DFT results

AlScY2N4 (Cm, no. 8) by DFT-PBEsol -> mean atomic volume 12.3 Å^3/atom
K2SeO (P63mc) by DFT-PBEsol -> mean atomic volume 24.9 Å^3/atom